Computed values

crystal	space group	method	DOS(E_F) [per eV per atom]
HgAs2Cl6	C2/c, #15	r²SCAN+rVV10	0.20